Relaxed structures from a DFT study of Zn at the Σ5 (001) twist grain boundary in fcc Ir

They can include metastable forms and reference structures, such as a clean host or a free molecule. Learned potentials proposed many of the starting structures, and made any amorphous part.

A periodic cell (139 Ir and 1 Zn atoms), relaxed in r2SCAN with the first 20 atoms held:
140
Lattice="6.0794 6.0794 0 -6.0794 6.0794 0 -1.2228 -2.4329 27.4378" pbc="T T T"
Ir -0.001 0.001 0.864
Ir -0.001 6.08 0.864
Ir -1.23 2.445 1.172
Ir 1.23 3.635 1.172
Ir -2.444 4.85 1.172
Ir 3.635 4.849 1.172
Ir -3.634 7.31 1.171
Ir 2.445 7.31 1.171
Ir -1.23 8.524 1.172
Ir 1.23 9.714 1.172
Ir -1.815 -0.624 26.271
Ir -0.621 1.839 26.271
Ir -3.026 3.052 26.274
Ir 3.053 3.052 26.274
Ir -5.492 4.243 26.271
Ir 0.587 4.243 26.271
Ir -1.815 5.455 26.271
Ir -0.621 7.919 26.271
Ir -4.259 6.686 26.572
Ir 1.82 6.686 26.572
Ir 0.606 1.812 3.002
Ir -3.039 3.04 3.041
Ir 3.04 3.04 3.04
Ir -0.604 4.266 3.004
Ir -4.265 5.473 3.004
Ir 1.814 5.474 3.003
Ir -1.811 6.685 3.003
Ir 4.268 6.686 3.003
Ir 0.606 7.892 3.003
Ir -0.604 10.347 3.003
Ir 0.001 0.001 4.939
Ir -1.206 2.427 4.947
Ir 1.206 3.643 4.943
Ir -2.426 4.873 4.946
Ir 3.645 4.875 4.943
Ir 0.001 6.08 4.939
Ir -3.641 7.285 4.943
Ir 2.428 7.287 4.947
Ir -1.204 8.517 4.943
Ir 1.208 9.733 4.947
Ir 0.627 1.822 6.866
Ir -3.038 3.04 6.865
Ir 3.041 3.04 6.878
Ir -0.623 4.261 6.862
Ir -4.26 5.456 6.862
Ir 1.823 5.455 6.866
Ir -1.819 6.704 6.866
Ir 4.263 6.704 6.861
Ir 0.626 7.899 6.861
Ir -0.624 10.338 6.867
Ir 0.002 0 8.788
Ir -1.202 2.425 8.784
Ir 1.198 3.646 8.783
Ir -2.424 4.875 8.784
Ir 3.646 4.883 8.783
Ir 0.002 6.08 8.787
Ir -3.643 7.276 8.783
Ir 2.427 7.284 8.785
Ir -1.195 8.513 8.784
Ir 1.206 9.734 8.784
Zn 3.042 3.039 10.597
Ir -1.83 0.593 10.726
Ir 0.599 1.804 10.731
Ir -3.037 3.039 10.678
Ir -0.59 4.249 10.727
Ir -4.246 5.486 10.726
Ir 1.805 5.483 10.731
Ir -1.8 6.677 10.732
Ir 0.595 7.911 10.727
Ir -0.594 10.357 10.731
Ir 1.264 3.633 12.543
Ir 3.633 4.815 12.54
Ir -3.626 7.343 12.543
Ir -1.257 8.526 12.543
Ir -1.234 2.435 12.557
Ir -4.838 3.646 12.556
Ir -2.435 4.84 12.557
Ir 2.442 7.318 12.559
Ir 0.005 -0.002 12.841
Ir 0.005 6.077 12.842
Ir -3.045 3.039 14.602
Ir 3.034 3.04 14.581
Ir -0.607 1.808 14.891
Ir -5.488 4.27 14.889
Ir 0.587 4.273 14.874
Ir -1.811 5.483 14.886
Ir 4.268 5.489 14.869
Ir -4.28 6.671 14.868
Ir 1.8 6.677 14.885
Ir -0.601 7.884 14.877
Ir -0.004 0.002 16.749
Ir -2.439 1.222 16.718
Ir 1.226 2.43 16.712
Ir -1.232 3.647 16.713
Ir -3.655 4.855 16.718
Ir 2.425 4.853 16.716
Ir -2.439 7.304 16.715
Ir 1.222 8.51 16.717
Ir -1.235 9.728 16.71
Ir -0.005 6.08 16.751
Ir -3.046 3.039 18.649
Ir 3.033 3.039 18.646
Ir -1.841 -0.606 18.652
Ir -0.61 1.831 18.653
Ir -5.479 4.246 18.653
Ir 0.602 4.243 18.652
Ir -1.839 5.474 18.654
Ir -4.25 6.684 18.659
Ir 1.828 6.684 18.661
Ir -0.612 7.914 18.652
Ir -0.004 -0.008 20.584
Ir -2.43 1.225 20.576
Ir -4.875 2.422 20.577
Ir 1.205 2.422 20.578
Ir -1.222 3.655 20.569
Ir -3.653 4.863 20.577
Ir 2.427 4.863 20.577
Ir -0.004 6.071 20.584
Ir -2.431 7.304 20.577
Ir -1.222 9.735 20.57
Ir -1.827 -0.598 22.501
Ir -0.616 1.814 22.501
Ir -3.055 3.042 22.495
Ir 3.024 3.043 22.495
Ir -5.464 4.251 22.5
Ir 0.615 4.252 22.501
Ir -1.827 5.481 22.5
Ir -4.259 6.688 22.506
Ir 1.82 6.688 22.505
Ir -0.615 7.893 22.501
Ir 0.007 0.001 24.444
Ir -2.449 1.215 24.441
Ir -4.865 2.423 24.439
Ir 1.214 2.423 24.44
Ir -1.221 3.645 24.398
Ir -3.652 4.872 24.438
Ir 2.428 4.873 24.438
Ir 0.007 6.08 24.444
Ir -2.449 7.294 24.441
Ir -1.221 9.725 24.398

A slab (139 Ir and 1 Zn atoms), relaxed in r2SCAN with the first 20 atoms held:
140
Lattice="6.0794 6.0794 0 -6.0794 6.0794 0 0 0 38.07" pbc="T T F"
Ir -0.622 1.843 17.868
Ir -3.026 3.053 17.868
Ir 3.053 3.053 17.868
Ir 0.588 4.247 17.868
Ir -1.816 5.457 17.868
Ir 4.263 5.458 17.868
Ir -0.622 7.922 17.868
Ir 0.588 10.327 17.868
Ir -4.258 6.689 18.172
Ir 1.821 6.69 18.172
Ir -1.219 3.65 19.899
Ir -1.219 9.73 19.899
Ir 0.013 1.208 20.204
Ir 2.418 2.418 20.204
Ir -4.856 4.882 20.204
Ir 1.223 4.883 20.204
Ir -2.451 6.092 20.204
Ir 3.628 6.093 20.204
Ir 0.013 7.287 20.204
Ir 2.418 8.497 20.204
Ir -0.609 1.827 6.495
Ir -3.041 3.043 6.495
Ir 3.039 3.043 6.495
Ir 0.607 4.257 6.495
Ir -1.825 5.473 6.495
Ir 4.254 5.473 6.495
Ir -4.257 6.69 6.494
Ir 1.823 6.689 6.493
Ir -0.609 7.906 6.495
Ir 0.607 10.336 6.495
Ir -0.001 0.004 8.31
Ir 1.217 2.434 8.311
Ir -1.217 3.65 8.309
Ir -3.651 4.866 8.311
Ir 2.429 4.866 8.311
Ir -0.001 6.083 8.31
Ir -2.433 7.296 8.31
Ir 3.646 7.295 8.31
Ir 1.217 8.513 8.311
Ir -1.217 9.729 8.309
Ir -0.609 1.826 10.25
Ir -3.041 3.041 10.249
Ir 3.038 3.041 10.249
Ir 0.606 4.258 10.249
Ir -1.825 5.474 10.25
Ir 4.254 5.474 10.25
Ir -0.609 7.905 10.25
Ir 0.606 10.338 10.249
Ir -4.257 6.69 10.255
Ir 1.822 6.69 10.255
Ir 1.207 2.433 12.18
Ir -1.218 3.65 12.172
Ir -3.643 4.867 12.18
Ir 2.437 4.867 12.18
Ir 0 6.075 12.18
Ir -2.435 7.305 12.18
Ir 3.644 7.305 12.18
Ir 1.208 8.512 12.18
Ir -1.218 9.729 12.172
Ir 0 12.154 12.18
Ir -0.612 1.816 14.096
Ir 3.026 3.045 14.096
Ir 0.617 4.255 14.096
Ir -1.824 5.484 14.096
Ir 4.255 5.484 14.096
Ir -4.258 6.69 14.101
Ir 1.822 6.69 14.101
Ir -0.612 7.896 14.096
Ir 3.027 9.124 14.096
Ir 0.617 10.334 14.096
Ir 1.214 2.424 16.035
Ir -1.219 3.65 15.995
Ir -3.652 4.876 16.035
Ir 2.428 4.876 16.035
Ir -6.071 6.083 16.037
Ir 0.009 6.083 16.036
Ir -2.446 7.297 16.036
Ir 3.634 7.297 16.036
Ir 1.214 8.503 16.036
Ir -1.219 9.73 15.995
Ir -1.826 1.839 22.036
Ir 0.594 3.042 22.037
Ir -3.032 4.259 22.037
Ir 3.047 4.258 22.036
Ir -0.612 5.462 22.036
Ir -1.825 7.917 22.037
Ir 0.595 9.122 22.036
Ir -0.613 11.543 22.037
Ir -4.259 6.69 22.073
Ir 1.821 6.69 22.073
Ir -0.015 1.215 23.974
Ir 2.426 2.444 23.975
Ir -1.219 3.65 23.971
Ir 1.215 4.854 23.974
Ir -2.423 6.085 23.974
Ir 3.653 6.086 23.976
Ir -0.011 7.294 23.976
Ir 2.426 8.526 23.974
Ir -1.219 9.73 23.968
Ir 1.216 10.936 23.975
Ir 0.599 3.024 25.896
Ir -3.036 4.277 25.896
Ir 3.037 4.263 25.892
Ir -0.593 5.467 25.897
Ir 5.474 5.474 25.892
Ir -4.259 6.69 25.895
Ir 1.821 6.69 25.895
Ir -1.832 7.906 25.892
Ir 4.235 7.913 25.897
Ir 0.605 9.117 25.892
Ir 0 1.22 27.818
Ir 2.434 2.435 27.819
Ir -1.219 3.65 27.823
Ir 1.211 4.868 27.817
Ir -2.437 6.081 27.818
Ir 3.646 6.078 27.82
Ir -0.004 7.302 27.82
Ir 2.431 8.512 27.817
Ir -1.219 9.73 27.823
Ir 1.208 10.945 27.819
Ir 0.61 3.036 29.746
Ir -3.048 4.264 29.747
Ir -0.605 5.48 29.749
Ir 4.247 7.901 29.749
Ir 3.053 4.249 29.76
Ir -4.258 6.69 29.754
Ir 1.821 6.69 29.752
Ir -1.817 7.923 29.761
Ir 0.589 9.131 29.76
Ir -0.62 11.536 29.761
Ir -0.013 1.21 31.56
Ir 2.406 2.43 31.573
Ir -1.219 3.65 31.557
Ir -4.844 4.871 31.574
Ir 1.223 4.856 31.561
Ir -2.424 6.091 31.56
Ir 3.64 6.103 31.573
Ir 0.002 7.277 31.574
Ir 2.419 8.524 31.561
Zn -1.219 9.73 31.778

A slab (140 Ir and 1 Zn atoms), relaxed in r2SCAN with the first 20 atoms held:
141
Lattice="6.0794 6.0794 0 -6.0794 6.0794 0 0 0 38.07" pbc="T T F"
Ir -0.622 1.843 17.868
Ir -3.026 3.053 17.868
Ir 3.053 3.053 17.868
Ir 0.588 4.247 17.868
Ir -1.816 5.457 17.868
Ir 4.263 5.458 17.868
Ir -0.622 7.922 17.868
Ir 0.588 10.327 17.868
Ir -4.258 6.689 18.172
Ir 1.821 6.69 18.172
Ir -1.219 3.65 19.899
Ir -1.219 9.73 19.899
Ir 0.013 1.208 20.204
Ir 2.418 2.418 20.204
Ir -4.856 4.882 20.204
Ir 1.223 4.883 20.204
Ir -2.451 6.092 20.204
Ir 3.628 6.093 20.204
Ir 0.013 7.287 20.204
Ir 2.418 8.497 20.204
Ir -0.611 1.827 6.495
Ir -3.043 3.043 6.495
Ir 3.036 3.043 6.495
Ir 0.605 4.257 6.495
Ir -1.827 5.473 6.495
Ir 4.252 5.473 6.495
Ir -4.259 6.69 6.493
Ir 1.82 6.69 6.493
Ir -0.611 7.906 6.495
Ir 0.605 10.336 6.495
Ir -0.003 0.004 8.31
Ir 1.214 2.434 8.31
Ir -1.219 3.65 8.308
Ir -3.653 4.866 8.31
Ir 2.426 4.866 8.31
Ir -0.003 6.084 8.31
Ir -2.435 7.296 8.31
Ir 3.644 7.296 8.31
Ir 1.214 8.513 8.31
Ir -1.219 9.73 8.308
Ir -0.611 1.826 10.249
Ir 3.036 3.042 10.249
Ir 0.605 4.259 10.249
Ir -1.827 5.474 10.249
Ir 4.252 5.474 10.249
Ir -0.611 7.905 10.249
Ir 3.036 9.121 10.249
Ir 0.605 10.338 10.249
Ir -4.259 6.69 10.255
Ir 1.82 6.69 10.255
Ir 1.206 2.433 12.179
Ir -1.219 3.65 12.172
Ir -3.644 4.867 12.179
Ir 2.435 4.867 12.179
Ir -0.002 6.075 12.179
Ir -2.437 7.305 12.179
Ir 3.643 7.305 12.179
Ir 1.206 8.513 12.179
Ir -1.219 9.73 12.172
Ir -0.002 12.154 12.179
Ir -0.613 1.816 14.096
Ir 3.025 3.045 14.095
Ir 0.616 4.255 14.096
Ir -1.825 5.484 14.096
Ir 4.254 5.484 14.096
Ir -4.259 6.69 14.1
Ir 1.82 6.69 14.1
Ir -0.613 7.896 14.096
Ir 3.025 9.125 14.095
Ir 0.616 10.334 14.095
Ir 1.214 2.424 16.035
Ir -1.219 3.65 15.995
Ir -3.652 4.876 16.035
Ir 2.427 4.876 16.035
Ir -6.072 6.083 16.036
Ir 0.008 6.083 16.036
Ir -2.446 7.297 16.036
Ir 3.633 7.297 16.036
Ir 1.214 8.503 16.035
Ir -1.219 9.73 15.995
Ir -1.826 1.839 22.035
Ir 0.595 3.042 22.037
Ir -3.033 4.258 22.036
Ir 3.046 4.259 22.037
Ir -0.613 5.462 22.035
Ir -1.825 7.918 22.035
Ir 0.594 9.123 22.035
Ir -0.613 11.542 22.036
Ir -4.258 6.69 22.077
Ir 1.82 6.69 22.076
Ir -0.014 1.216 23.977
Ir 2.427 2.445 23.976
Ir -1.22 3.65 23.97
Ir 1.215 4.856 23.976
Ir -2.423 6.085 23.975
Ir 3.654 6.085 23.976
Ir -0.014 7.295 23.977
Ir 2.425 8.524 23.974
Ir -1.219 9.731 23.971
Ir 1.215 10.937 23.975
Ir 0.605 3.035 25.89
Ir -3.042 4.266 25.888
Ir 3.038 4.266 25.892
Ir -0.602 5.472 25.892
Ir 5.474 5.474 25.891
Ir -4.258 6.692 25.9
Ir 1.82 6.689 25.899
Ir -1.834 7.909 25.892
Ir 4.244 7.905 25.891
Ir 0.602 9.116 25.892
Ir -0.004 1.22 27.818
Ir 2.43 2.438 27.826
Ir -1.217 3.655 27.808
Ir 1.214 4.865 27.826
Ir -2.439 6.084 27.814
Ir 3.644 6.08 27.827
Ir -0.004 7.298 27.817
Ir 2.434 8.514 27.813
Ir -1.221 9.731 27.82
Ir 1.21 10.942 27.813
Ir -3.043 4.257 29.748
Ir -1.822 1.831 29.751
Ir 0.606 3.046 29.766
Ir 3.037 4.257 29.779
Ir -0.616 5.477 29.752
Ir 5.464 5.473 29.766
Ir -4.261 6.687 29.753
Ir 1.821 6.689 29.769
Ir -1.826 7.909 29.768
Ir 0.607 9.122 29.751
Ir -0.003 1.218 31.576
Ir -1.232 3.649 31.574
Ir -4.853 4.869 31.572
Ir 1.177 4.878 31.598
Ir -2.434 6.071 31.573
Ir 3.657 6.118 31.598
Ir -0.003 7.298 31.576
Ir -3.665 8.48 31.598
Ir 2.426 8.527 31.572
Ir -1.182 9.718 31.6
Zn 3.038 4.259 33.231

A slab (139 Ir and 1 Zn atoms), relaxed in r2SCAN with the first 20 atoms held:
140
Lattice="6.0794 6.0794 0 -6.0794 6.0794 0 0 0 38.07" pbc="T T F"
Ir -0.622 1.843 17.868
Ir -3.026 3.053 17.868
Ir 3.053 3.053 17.868
Ir 0.588 4.247 17.868
Ir -1.816 5.457 17.868
Ir 4.263 5.458 17.868
Ir -0.622 7.922 17.868
Ir 0.588 10.327 17.868
Ir -4.258 6.689 18.172
Ir 1.821 6.69 18.172
Ir -1.219 3.65 19.899
Ir -1.219 9.73 19.899
Ir 0.013 1.208 20.204
Ir 2.418 2.418 20.204
Ir -4.856 4.882 20.204
Ir 1.223 4.883 20.204
Ir -2.451 6.092 20.204
Ir 3.628 6.093 20.204
Ir 0.013 7.287 20.204
Ir 2.418 8.497 20.204
Ir -0.611 1.827 6.496
Ir -3.043 3.043 6.496
Ir 3.036 3.043 6.496
Ir 0.605 4.257 6.496
Ir -1.827 5.473 6.496
Ir 4.252 5.473 6.496
Ir -4.259 6.69 6.494
Ir 1.82 6.69 6.494
Ir -0.611 7.906 6.496
Ir 0.605 10.336 6.496
Ir -0.003 0.004 8.311
Ir 1.214 2.434 8.311
Ir -1.219 3.65 8.309
Ir -3.653 4.866 8.311
Ir 2.426 4.866 8.311
Ir -0.003 6.084 8.31
Ir -2.435 7.296 8.31
Ir 3.644 7.296 8.31
Ir 1.214 8.513 8.311
Ir -1.219 9.73 8.309
Ir 3.037 3.042 10.25
Ir 0.605 4.259 10.25
Ir 3.037 9.121 10.25
Ir 0.605 10.338 10.25
Ir -0.611 1.826 10.25
Ir -1.827 5.474 10.25
Ir 4.252 5.474 10.25
Ir -4.259 6.69 10.256
Ir 1.821 6.69 10.256
Ir -0.611 7.905 10.25
Ir 1.206 2.433 12.18
Ir -1.219 3.65 12.172
Ir -3.644 4.867 12.18
Ir 2.435 4.867 12.18
Ir -0.002 6.075 12.18
Ir -2.437 7.305 12.18
Ir 3.643 7.305 12.18
Ir 1.206 8.513 12.18
Ir -1.219 9.73 12.172
Ir -0.002 12.154 12.18
Ir -0.613 1.817 14.096
Ir 3.025 3.045 14.096
Ir 0.616 4.255 14.096
Ir -1.825 5.484 14.096
Ir 4.254 5.484 14.096
Ir -4.259 6.69 14.101
Ir 1.821 6.69 14.101
Ir -0.613 7.896 14.096
Ir 3.025 9.125 14.096
Ir 0.616 10.334 14.096
Ir 1.214 2.424 16.036
Ir -1.219 3.65 15.995
Ir -3.652 4.876 16.036
Ir 2.427 4.877 16.036
Ir -6.071 6.083 16.036
Ir 0.008 6.083 16.036
Ir -2.446 7.297 16.037
Ir 3.633 7.297 16.036
Ir 1.214 8.503 16.035
Ir -1.219 9.73 15.995
Ir -1.825 1.837 22.035
Ir 0.596 3.043 22.036
Ir -3.034 4.258 22.036
Ir 3.046 4.258 22.036
Ir -0.613 5.463 22.035
Ir -1.825 7.918 22.035
Ir 0.595 9.122 22.036
Ir -0.614 11.542 22.035
Ir -4.259 6.69 22.075
Ir 1.821 6.69 22.076
Ir -0.015 1.215 23.977
Ir 2.425 2.445 23.976
Ir -1.219 3.65 23.968
Ir 1.208 4.86 23.979
Ir -2.423 6.086 23.977
Ir 3.651 6.078 23.98
Ir -0.01 7.301 23.98
Ir 2.433 8.52 23.979
Ir -1.219 9.73 23.968
Ir 1.216 10.935 23.976
Ir 0.605 3.034 25.891
Ir -3.043 4.266 25.89
Ir 3.043 4.268 25.889
Ir -0.601 5.468 25.89
Ir -4.259 6.69 25.911
Ir 1.821 6.69 25.898
Ir -1.835 7.907 25.891
Ir 4.243 7.912 25.89
Ir 0.598 9.112 25.889
Ir -0.603 11.553 25.891
Ir -0.014 1.222 27.812
Ir 2.432 2.444 27.81
Ir -1.219 3.65 27.816
Ir 1.21 4.867 27.82
Ir -2.425 6.079 27.812
Ir 3.643 6.079 27.82
Ir -0.002 7.301 27.82
Ir 2.431 8.513 27.82
Ir -1.219 9.73 27.815
Ir 1.209 10.936 27.81
Zn -4.259 6.69 29.669
Ir -1.807 1.814 29.772
Ir 0.607 3.055 29.752
Ir -3.046 4.246 29.752
Ir 3.024 4.238 29.77
Ir -0.632 5.487 29.771
Ir 5.454 5.478 29.753
Ir 1.821 6.69 29.756
Ir -1.813 7.902 29.753
Ir 0.617 9.142 29.77
Ir 0.052 1.2 31.561
Ir -1.219 3.65 31.574
Ir -4.849 4.92 31.558
Ir 1.198 4.868 31.578
Ir -2.49 6.101 31.56
Ir 3.639 6.068 31.578
Ir 0.002 7.312 31.578
Ir -3.669 8.46 31.558
Ir 2.443 8.512 31.579
Ir -1.219 9.73 31.574
